Computed values

AlTaO4 (space group Cmc2_1) by DFT-PBE -> density ρ 6.143 g/cm^3, mean nearest-neighbour distance 1.851 angstrom, a-axis length 3.635 angstrom, lattice constant b 16.12 angstrom, lattice parameter c 5.018 angstrom, mean distance between the aluminum site and the 7 closest atoms 2.237 angstrom; vs observed: AlTaO4 (alumotantite, Pbcn): density = 7.47 g/cm³
Pt5B4 (space group P6_3/mmc) by DFT-PBEsol -> density ρ 16.34 g/cm^3, mean nearest-neighbour distance 2.128 angstrom, a-axis length 3.615 angstrom, lattice parameter c 18.29 angstrom, mean radius of the first coordination shell around the platinum site 2.288 angstrom
ZrPtSSe3 (space group P3m1) by PBE+D3(BJ) -> density ρ 7.038 g/cm^3, mean nearest-neighbour distance 2.558 angstrom, a-axis length 3.704 angstrom, lattice parameter c 11.02 angstrom, mean distance between the zirconium site and the 6 closest atoms 2.630 angstrom
Pb2ZrNbO6 (space group P4mm) by DFT-PBEsol -> density ρ 8.311 g/cm^3, mean nearest-neighbour distance 2.113 angstrom, a-axis length 5.809 angstrom, lattice parameter c 4.112 angstrom, mean distance between the niobium site and the 5 closest atoms 1.994 angstrom